DFT results

At the r2SCAN+U level, orthorhombic Ca5Cr3O12 [Pnma, no. 62] shows a Ca 3d partial density of states at the Fermi level per eV per Ca atom of 0.031, a Cr 3d partial density of states at the Fermi level per eV per Cr atom of 0.93 and an O 2p partial density of states at the Fermi level per eV per O atom of 0.18.
According to r2SCAN, LaIr2P [Cmcm] has a La 5d partial density of states at the Fermi level per eV per La atom of 0.34, a La 4f partial density of states at the Fermi level per eV per La atom of 0.056, an Ir 5d partial density of states at the Fermi level per eV per Ir atom of 0.27 and a P 3p partial density of states at the Fermi level per eV per P atom of 0.16.